Task: estimate the hybrid DFT (HSE06) result for CuZn2AlSe4 [I-4, No. 82].
Answer: theoretical electronic band gap 2.20 eV